Computed values

When C11H8Cl2N2O2 (P-1) is calculated with r2SCAN+rVV10 shifted to the HSE06 gap, the onset of direct absorption at 1 per μm is 4.52 eV, the calculated onset above band gap is 1.00 eV, the onset of direct absorption at 10 per μm is 4.62 eV, the direct absorption at 589 nm is 0.00 per μm and the efficiency of an ideal solar cell 0.5 μm thick by direct absorption is 0.1 %.

We ran r2SCAN shifted to the HSE06 gap on Mg2Se3O8 (C2/c) and found that its onset of direct absorption at 1 per μm is 5.46 eV, its calculated onset above band gap is 0.02 eV, its onset of direct absorption at 10 per μm is 5.48 eV, its direct absorption at 589 nm is 0.00 per μm and its efficiency of an ideal solar cell 0.5 μm thick by direct absorption is 0.0 %.

When Cs3PmNb2O8 (P-3m1) is calculated with r2SCAN shifted to the HSE06 gap (remark: 4f levels left out), the onset of direct absorption at 1 per μm is 5.96 eV, the calculated onset above band gap is 0.10 eV, the onset of direct absorption at 10 per μm is 6.38 eV, the direct absorption at 589 nm is 0.00 per μm and the efficiency of an ideal solar cell 0.5 μm thick by direct absorption is 0.0 %.

We ran r2SCAN shifted to the HSE06 gap on Na6HfO5 (I4mm) and found that its onset of direct absorption at 1 per μm is 4.56 eV, its calculated onset above band gap is 0.51 eV, its onset of direct absorption at 10 per μm is 5.55 eV, its direct absorption at 589 nm is 0.00 per μm and its efficiency of an ideal solar cell 0.5 μm thick by direct absorption is 0.0 %.

When C4H4N8 (P21/c) is calculated with r2SCAN+rVV10 shifted to the HSE06 gap, the onset of direct absorption at 1 per μm is 4.15 eV, the calculated onset above band gap is 0.19 eV, the onset of direct absorption at 10 per μm is 4.46 eV, the direct absorption at 589 nm is 0.00 per μm and the efficiency of an ideal solar cell 0.5 μm thick by direct absorption is 0.0 %.

When Ba2PO3N (Pnma) is calculated with r2SCAN shifted to the HSE06 gap, the onset of direct absorption at 1 per μm is 5.11 eV, the calculated onset above band gap is 0.16 eV, the onset of direct absorption at 10 per μm is 5.72 eV, the direct absorption at 589 nm is 0.00 per μm and the efficiency of an ideal solar cell 0.5 μm thick by direct absorption is 0.0 %.

We ran r2SCAN+rVV10 shifted to the HSE06 gap on C9H15N9OZn (Cc) and found that its onset of direct absorption at 1 per μm is 6.01 eV, its calculated onset above band gap is 0.03 eV, its onset of direct absorption at 10 per μm is 6.63 eV, its direct absorption at 589 nm is 0.00 per μm and its efficiency of an ideal solar cell 0.5 μm thick by direct absorption is 0.0 %.

When Ba2CaUO6 (C2/m) is calculated with r2SCAN shifted to the HSE06 gap+SOC, the onset of direct absorption at 1 per μm is 4.09 eV, the calculated onset above band gap is 0.27 eV, the onset of direct absorption at 10 per μm is 5.51 eV, the direct absorption at 589 nm is 0.00 per μm and the efficiency of an ideal solar cell 0.5 μm thick by direct absorption is 0.1 %.

When GaSF (Pmn21) is calculated with r2SCAN+rVV10 shifted to the HSE06 gap, the onset of direct absorption at 1 per μm is 4.97 eV, the calculated onset above band gap is 0.17 eV, the onset of direct absorption at 10 per μm is 5.35 eV, the direct absorption at 589 nm is 0.00 per μm and the efficiency of an ideal solar cell 0.5 μm thick by direct absorption is 0.0 %.

We ran r2SCAN shifted to the HSE06 gap on SrAgBiF6 (P42nm) and found that its onset of direct absorption at 1 per μm is 5.27 eV, its calculated onset above band gap is 0.17 eV, its onset of direct absorption at 10 per μm is 5.73 eV, its direct absorption at 589 nm is 0.00 per μm and its efficiency of an ideal solar cell 0.5 μm thick by direct absorption is 0.0 %.

When LaF3 (lanthanum fluoride) (Pmmn) is calculated with r2SCAN shifted to the HSE06 gap, the onset of direct absorption at 1 per μm is 9.13 eV, the calculated onset above band gap is 0.34 eV, the onset of direct absorption at 10 per μm is 9.34 eV, the direct absorption at 589 nm is 0.00 per μm and the efficiency of an ideal solar cell 0.5 μm thick by direct absorption is 0.0 %.

When AgSnH2F8 (P-1) is calculated with r2SCAN+rVV10 shifted to the HSE06 gap, the onset of direct absorption at 1 per μm is 3.23 eV, the calculated onset above band gap is 0.05 eV, the onset of direct absorption at 10 per μm is 4.71 eV, the direct absorption at 589 nm is 0.00 per μm and the efficiency of an ideal solar cell 0.5 μm thick by direct absorption is 1.5 %.